DFT results

According to r²SCAN, rhombohedral MgCdZnWO<sub>6</sub> [R3, No. 146] has a lattice parameter a of 5.270 Å, a lattice parameter c of 13.98 Å, a theoretical density of 7.141 g/cm^3 and a mean NN distance of 1.957 Å. As measured, LiO (hexagonal, P63/mmc) has a density of 2.363 g/cm³. At the r²SCAN level, LiO [Immm] shows a lattice parameter a of 3.049 Å, a unit cell dimension b of 4.146 Å, a lattice parameter c of 5.322 Å, a theoretical density of 2.264 g/cm^3, a mean NN distance of 1.756 Å and an average distance from Li to its 6 nearest neighbors of 2.038 Å. In the lab, V3Ge (Pm-3n) shows a = 4.769 Å (beta-W type (A15), X-ray diffraction). According to r²SCAN, A15 V3Ge [Pm-3n] has a lattice parameter a of 4.736 Å, a theoretical density of 7.051 g/cm^3 and a mean NN distance of 2.438 Å. According to r²SCAN, orthorhombic Nb<sub>5</sub>Mo [Cmmm, No. 65] (-1.2% [010] uniaxial strain) has a lattice parameter a of 4.687 Å, a unit cell dimension b of 13.75 Å, a lattice parameter c of 3.270 Å, a theoretical density of 8.832 g/cm^3, a mean NN distance of 2.790 Å and a shortest Mo–X distance (X in the first shell) of 2.756 Å. At the r2SCAN+rVV10 level, monoclinic VPt<sub>2</sub>Se<sub>4</sub>Te<sub>2</sub> [C2/m, No. 12] shows a lattice parameter a of 6.670 Å, a unit cell dimension b of 11.16 Å, a lattice parameter c of 5.503 Å, a theoretical density of 8.217 g/cm^3, a mean NN distance of 2.562 Å and a conventional unit-cell parameter β of 93.04 degrees. At the r²SCAN level, GaAlN2 [R3m] (+2% biaxial strain in the (10-10) plane) shows a lattice parameter a of 3.124 Å, a lattice parameter c of 31.35 Å, a theoretical density of 4.620 g/cm^3, a mean NN distance of 1.923 Å, a shortest N–X distance (X in the first shell) of 1.911 Å and a longest N–X distance (X = first-shell neighbor) of 1.988 Å. At the r2SCAN+D3(BJ) level, triclinic AuSeCl [P-1, No. 2] shows a lattice parameter a of 5.486 Å, a unit cell dimension b of 5.658 Å, a lattice parameter c of 5.897 Å, a theoretical density of 6.545 g/cm^3, a mean NN distance of 2.352 Å and an average Cl nearest-neighbor distance of 2.308 Å. At the r²SCAN level, orthorhombic ZrPd<sub>3</sub>Au<sub>2</sub> [Cmmm, No. 65] shows a lattice parameter a of 4.085 Å, a unit cell dimension b of 12.38 Å, a lattice parameter c of 3.925 Å, a theoretical density of 13.46 g/cm^3, a mean NN distance of 2.821 Å and a shortest Pd–X distance (X in the first shell) of 2.818 Å. At the PBEsol level, KSeAsS [Cc] shows a lattice parameter a of 14.43 Å, a unit cell dimension b of 6.223 Å, a lattice parameter c of 6.061 Å, a theoretical density of 3.013 g/cm^3, a mean NN distance of 2.475 Å and a conventional unit-cell parameter β of 114.2 degrees. According to r²SCAN, tetragonal HfPdNi<sub>2</sub>Ge<sub>2</sub> [P4mm, No. 99] ((001) biaxial strain, ε = +1%) has a lattice parameter a of 3.799 Å, a lattice parameter c of 6.136 Å, a theoretical density of 10.27 g/cm^3, a mean NN distance of 2.456 Å, a shortest Pd–X distance (X in the first shell) of 2.529 Å and a longest Pd–X distance (X = first-shell neighbor) of 3.316 Å. According to r²SCAN, In3Ga5P2As6 [R3m] (-0.8% biaxial strain in the (0001) plane) has a lattice parameter a of 4.051 Å, a lattice parameter c of 80.78 Å, a theoretical density of 5.227 g/cm^3, a mean NN distance of 2.466 Å, a shortest In–X distance (X in the first shell) of 2.553 Å and a longest In–X distance (X = first-shell neighbor) of 2.635 Å. According to r²SCAN, tetragonal LaScPt<sub>2</sub>Zn [I-4m2, No. 119] has a lattice parameter a of 4.092 Å, a lattice parameter c of 12.44 Å, a theoretical density of 10.19 g/cm^3, a mean NN distance of 2.786 Å, a shortest Zn–X distance (X in the first shell) of 2.682 Å and a longest Zn–X distance (X = first-shell neighbor) of 2.894 Å. According to PBEsol, monoclinic InAu<sub>2</sub>Bi [Pm, No. 6] (at 4 gigapascals) has a lattice parameter a of 3.904 Å, a unit cell dimension b of 4.120 Å, a lattice parameter c of 5.656 Å, a theoretical density of 13.91 g/cm^3, a mean NN distance of 2.825 Å and a shortest Au–X distance (X in the first shell) of 2.815 Å. According to r²SCAN, rhombohedral ordered Ga<sub>0.5</sub>Al<sub>0.5</sub>P [R3m, No. 160] ((0001) biaxial strain, ε = -0.75%) has a lattice parameter a of 3.833 Å, a lattice parameter c of 18.98 Å, a theoretical density of 3.272 g/cm^3, a mean NN distance of 2.353 Å, a shortest Ga–X distance (X in the first shell) of 2.354 Å and a longest Ga–X distance (X = first-shell neighbor) of 2.364 Å. Experimentally, KH2N (P21/m) has a density of 1.64 g/cm³ (298 K). At the HSE06 level, monoclinic KH<sub>2</sub>N [Cm, No. 8] shows a lattice parameter a of 6.942 Å, a unit cell dimension b of 4.559 Å, a lattice parameter c of 3.813 Å, a theoretical density of 1.606 g/cm^3, a mean NN distance of 1.443 Å and an average distance from K to its 14 nearest neighbors of 2.965 Å. At the r²SCAN level, tetragonal Ti<sub>2</sub>Pt<sub>2</sub>GeSi [P-4m2, No. 115] ((001) biaxial strain, ε = +1.2%) shows a lattice parameter a of 4.227 Å, a lattice parameter c of 5.833 Å, a theoretical density of 9.346 g/cm^3, a mean NN distance of 2.560 Å, a shortest Ge–X distance (X in the first shell) of 2.591 Å and a longest Ge–X distance (X = first-shell neighbor) of 2.591 Å. When ZnSnO3 (R-3) is measured, a = 5.284, c = 14.091 Å (ilmenite, powder X-ray diffraction). According to r²SCAN, ilmenite-type zinc tin trioxide [R-3, No. 148] has a lattice parameter a of 5.299 Å, a lattice parameter c of 14.06 Å, a theoretical density of 6.762 g/cm^3 and a mean NN distance of 2.030 Å. Measurements on Al4C3 (R-3m) find a = 3.329, c = 24.933 Å (D7_1) and a density of 2.95 g/cm³ (hexagonal, 298 K). At the r²SCAN level, rhombohedral tetraaluminium tricarbide shows a lattice parameter a of 3.334 Å, a lattice parameter c of 24.92 Å, a theoretical density of 2.988 g/cm^3, a mean NN distance of 1.961 Å, a shortest C–X distance (X in the first shell) of 1.914 Å and a longest C–X distance (X = first-shell neighbor) of 2.166 Å. According to r²SCAN, BaPt2As [I-42d] (at 1 GPa) has a lattice parameter a of 5.198 Å, a lattice parameter c of 16.15 Å, a theoretical density of 9.168 g/cm^3, a mean NN distance of 2.668 Å, a shortest As–X distance (X in the first shell) of 2.403 Å and a longest As–X distance (X = first-shell neighbor) of 2.403 Å. According to PBEsol, tetragonal LaMn<sub>2</sub>GeSi [I4mm, No. 107] has a lattice parameter a of 3.981 Å, a lattice parameter c of 10.69 Å, a theoretical density of 6.851 g/cm^3 and a mean NN distance of 2.515 Å. At the HSE06 level, monoclinic ordered Mg<sub>0.5</sub>Cd<sub>0.5</sub>Te [Cm, No. 8] shows a lattice parameter a of 15.28 Å, a unit cell dimension b of 4.612 Å, a lattice parameter c of 7.964 Å, a theoretical density of 4.712 g/cm^3, a mean NN distance of 2.808 Å and a conventional unit-cell parameter β of 100.1 degrees. At the r²SCAN level, tetragonal AgAl<sub>3</sub>As<sub>2</sub>Te<sub>2</sub> [P-4m2, No. 115] shows a lattice parameter a of 4.140 Å, a lattice parameter c of 12.41 Å, a theoretical density of 4.635 g/cm^3, a mean NN distance of 2.555 Å, a shortest Ag–X distance (X in the first shell) of 2.774 Å and a longest Ag–X distance (X = first-shell neighbor) of 2.774 Å. At the r²SCAN level, Mg3Zn2Te5 [I-4m2] (+2.25% uniaxial strain along [001]) shows a lattice parameter a of 4.423 Å, a lattice parameter c of 32.55 Å, a theoretical density of 4.390 g/cm^3, a mean NN distance of 2.724 Å, a shortest Te–X distance (X in the first shell) of 2.679 Å and a longest Te–X distance (X = first-shell neighbor) of 2.793 Å. According to r²SCAN, Al2 Ga1 In1 N4 [I$\bar{4}$2m, no. 121] (biaxially strained by -2.4% in the (001) plane) has a lattice parameter a of 4.455 Å, a lattice parameter c of 9.309 Å, a theoretical density of 5.293 g/cm^3, a mean NN distance of 1.928 Å, a shortest Al–X distance (X in the first shell) of 1.894 Å and a longest Al–X distance (X = first-shell neighbor) of 1.894 Å.